When a (110) slab of SrGa4 [I4/mmm] is calculated with r2SCAN meta-GGA, the work function is 3.66 eV. We ran HSE (25% exact exchange, 33% in cubic BN) defect energies in mass action on BAs, doped with 10^18.5 cm⁻³ Be, grown at 900 °C with anion share 0 and 10^−3 bar of hydrogen, annealed at 575 °C (remark: an upper limit) and found that its common logarithm of the compensating charge per cubic centimetre is 12.